encounter complex of TaBr₅ and (CH₃)₂NNH₂ in the gas-phase protolysis yielding Ta(CH₃N(CH₃)NH)Br₄ and HBr, multiplicity: singlet
functional: ωB97M-V//ωB97X-D3(BJ)
remark: not checked against measurements
enthalpy relative to the separated reactants at 298 K: -114.4 kJ/mol

CH<sub>3</sub>NHCH(ads) → CH<sub>3</sub>NHC(ads) + H(ads) on CoSi<sub>2</sub>(110) with mixed Co/Si termination
functional: rev-vdW-DF2
remark: this method missed its lab check
activation energy from the adsorbed reactant: 0.92 eV

2H-WSe2 [P63/mmc], Cl on Se's site next to O on Se's site, 2H polytype, at the measured lattice, charge 0, Cs symmetry, local vibrational mode: the 3rd highest of 4
functional: RPBE
harmonic frequency calculated in the 72-atom host supercell with one k-point: 474 cm^-1

α-cristobalite SiO2(101) with 4.9 single silanols per nm², reaction O-Sb(OEt)2* + Se(SiMe3)2 → O-Sb(OEt)(Se(SiMe3))* + SiMe3(OEt) (ligand swap with a co-reactant; following O-H* + Sb(OEt)3 → O-Sb(OEt)2* + EtOH; the grafted Sb is bonded to one O of the surface), 1.63 nm² cell
functional: HSE06-D3(BJ)//r²SCAN+rVV10
remark: not checked against measurements; includes a rearrangement after desorption
energy of desorption of the gaseous product: -0.20 eV

aminated monoclinic HfO<sub>2</sub>(001) (bridging NH<sub>2</sub>: 3.8 nm⁻², bridging OH: 3.8 nm⁻²), surface Hf atom (bonded to 6 O and N, and to F of the adsorbate; 1.6 Å below the adsorbate-free surface's top heavy atom) beside intact adsorbed MoF6, θ = 0.95 nm⁻²
functional: PBEsol ΔSCF on r²SCAN+rVV10 geometries
remark: its lab check passed, but had no case like this; the surface is metastable, as it has a lower form; at best metastable, as a reacted form is lower; less sure for a transition metal in a compound
Hf 4f7/2 core-level shift with respect to the substrate line: 0.37 eV

reaction Ir(C2H4)2(acac)* + O* → Ir(C2H4)2* + CH3C(O)2CHC(CH3)O* on Ir(100), acac: acetylacetonate
functional: optB88-vdW//rev-vdW-DF2
remark: this method puts whole depositions too far uphill; a bond is so stretched that an adsorbate may be little more than its pieces
energy change of the surface reaction, each species adsorbed on its own: -0.76 eV

the reaction ZrCpCl3* → Zr(cyclo[CCHCHCHCH])Cl3* + H* on Si-terminated ZrSi2(021) (axes c < a < b)
functional: optB88-vdW//rev-vdW-DF2
remark: this method puts whole depositions too far uphill
energy change of the surface reaction, each species adsorbed on its own: -0.22 eV

Se-site Si in free-standing GaSe single layer
functional: r²SCAN+rVV10
remark: not checked against measurements
formation energy when neutral (from diamond-structure Si and solid Se): 3.07 eV

amorphous GaF3, reaction Ga* + 3 F* + H(Me2amd)(g) → Ga vacancy + GaF2(Me2amd)(g) + HF(g) (Me2amd = N,N'-dimethylacetamidinate) at a top Ga atom (originally bonded to 5 F), 1.39 nm² cell
functional: rev-vdW-DF2//r²SCAN+rVV10
remark: r2SCAN+rVV10 missed its lab check on which materials etch; one site of one small amorphous model
overall energy of reaction per atom etched: 1.78 eV

NbN [P-6m2], Na migration by the interstitial mechanism
functional: DFT-r2SCAN
remark: not checked against measurements
energy barrier for migration parallel to [001]: 2.14 eV
migration barrier in all three dimensions: 3.02 eV
formation energy of the highest transition state for Na migration, referenced to bulk Na: 11.95 eV

β-Si3N4(0001) with 6.0 NH2 and 6.0 NH per nm², band of the wag of NH2 bonded to Hf and Si (mixed with the twist of NH2 bonded to Hf and Si; the higher in wavenumber of 2 such; one mode per cell) at the reacting site before the step N-HfCl(NH2)2* + NH3 → N-Hf(NH2)3* + HCl (earlier: HfCl4 binds at N-H and loses Cl as HCl, then NH3 replaces the grafted group's Cl with NH2, releasing HCl (twice)), 1.5 nm² cell
functional: rev-vdW-DF2
remark: such values missed their lab check in r2SCAN+rVV10
harmonic frequency: 957 cm^-1

Be [P63/mmc], in tension along [0001], other stresses relaxed
functional: DFT-PBEsol
remark: not checked against measurements
ε<sub>eng</sub> at peak tensile stress: 15 %

amorphous GaZnO_x (Ga/Zn = 1/1), O atom (bonded to 2 Ga and 1 Zn; 3.39 Å from the defect) at an O vacancy (charge +2; the missing O was bonded to 2 Ga and 1 Zn; nearest metals Ga at 1.6 Å, Ga at 2.0 Å, Zn at 2.0 Å, Zn at 3.0 Å and Zn at 3.4 Å)
functional: LAK on r²SCAN geometries
remark: such values missed their lab check; a learned potential made the glass; includes a lasting rearrangement of the glass; the sign means little, as η is near 1
nuclear quadrupole coupling constant C_Q of ¹⁷O: 3.96 MHz

hexagonal AlNTi<sub>2</sub> [P6<sub>3</sub>/mmc], Li at an interstitial site (Li<sub>i</sub>)
functional: optB86b-vdW on r²SCAN geometries
remark: not checked against measurements
dissolution energy of Li, referenced to bulk Li: 1.89 eV

orthorhombic titanium monosilicide [Pnma], Ge at an interstitial site (Ge<sub>i</sub>)
functional: RPBE on r²SCAN geometries
remark: not checked against measurements; it pushes an atom of Si off its site
dissolution energy of Ge, referenced to bulk Ge: 4.09 eV

gallium nitride, N vacancy paired with an Al-for-Ga substitution (V<sub>N</sub>–Al<sub>Ga</sub>), spin state with total moment 1 μB for defect charge +2 and 0 μB for defect charge +1
functional: DFT-r2SCAN
remark: one charge is never the lowest (negative U); the pair isn't bound at some charges; one charge would lose its carrier to a band; such barriers missed their lab check, and real ones can be far lower
classical electron capture barrier at charge +2 from the configuration coordinate diagram: 0.70 eV
classical barrier for hole capture at charge state +1 (configuration-coordinate diagram): 0.24 eV

amorphous 5:1:3 indium-gallium-zinc oxide, O atom (bonded to 1 In, 1 Ga and 1 Zn; to 2 In, 1 Ga and 1 Zn without the defect; 3.50 Å from the defect) at interstitial H (charge -1; as a hydroxyl; nearest metals Zn at 2.5 Å, Zn at 2.8 Å, In at 2.8 Å, In at 2.8 Å and Zn at 2.8 Å)
functional: DFT-r2SCAN
remark: not checked against measurements; a learned potential made the glass; it may ionize in a larger cell; metals trap two of the electrons, and in HSE06 such forms are almost never as stable as charge +1; includes a lasting rearrangement of the glass; without the cell's charged background, about 0.2 eV higher per unit of positive charge; with the core hole its sign may differ
O 1s binding energy shift in the initial-state approximation, relative to the O mean in the pristine film: 0.05 eV
initial-state O 1s core-level shift (CLS) from the same atom's binding energy in the pristine structure: 0.03 eV

bare InAs(110), etch step ClF3(g) → ClF2 (on 1 As and 1 In) + F (on 1 In) (ClF3 breaking its Cl-F bond), 1.57 nm² cell
functional: r²SCAN+rVV10
remark: its k-points omit Γ, so the gap may be too wide
highest occupied level of the slab relative to the vacuum level before reaction: -5.40 eV
slab conduction band minimum (CBM) including surface states, relative to vacuum, before reaction: -3.72 eV

reaction Al(EtCp)(CH3)* → Al(EtCp)* + CH3* on Al-terminated NiAl(100)
functional: RPBE//rev-vdW-DF2
remark: this method puts whole depositions too far uphill; an adsorbate's ring lies on the surface, and has nearly left its metal
energy change of the surface reaction, each species adsorbed on its own: -0.24 eV

pre-reaction complex of the gas-phase protolysis Ti(CH<sub>3</sub>O)<sub>3</sub>I + CH<sub>3</sub>OH → Ti(CH<sub>3</sub>O)<sub>4</sub> + HI, total electron spin 0
functional: ωB97X-D3(BJ)
H–I separation for the bond created by the reaction: 2.80 Å
Mayer bond order (MBO) of the H–I bond created during the reaction: 0.04

magnesium oxide, H at an interstitial site paired with a Ti-for-Mg substitution (H<sub>i</sub>–Ti<sub>Mg</sub>), charge -1, spin 1, about C3v symmetry, nucleus: Ti with 1 H at 1.69 Å and 6 O at 2.23 to 2.25 Å, part of the defect and with the most spin
functional: r²SCAN on HSE06 geometries
spin density integrated over the atom's Voronoi cell: 1.616 electrons

one Xe atom on free-standing monolayer h-BN with a triangular 16-atom hole (ten B and six N) whose 12 rim atoms are replaced by O, the relaxed defect's two sides differ, and one is called the upper
functional: RPBE-D3(0) on r²SCAN+rVV10 geometries
remark: r2SCAN+rVV10 missed its lab check on the few such cases measured
E<sub>ads</sub> in the upper-side physisorption well (negative = bound): -0.153 eV

Sb solute at the Σ5(210)[001] STGB in bcc Mo, solute concentration at the boundary of 1 atom/0.89 nm²
functional: DFT-r2SCAN
remark: only its sign was checked against measurements
Rice-Wang strengthening energy per solute atom (positive = strengthening, negative = embrittling), solute in its most stable site on either fracture surface: -2.87 eV
solute-induced change in work of separation, with the solute at its most stable site on either fracture surface: -0.52 J m-2

Si(111) with singly terminated top-layer atoms (0.9 per nm² carrying I instead of H, any others keeping H), recoil ejection of I from the surface, I knocked outward at 0° to the surface normal, no atom higher, 1 I-Si bond to the substrate, 1.15 nm² supercell at 0 K
functional: DFT-r2SCAN
remark: this method missed its lab check on differences between elements' cohesive energies
energy cost of removing a neutral iodine atom with all atomic positions fixed: 3.10 eV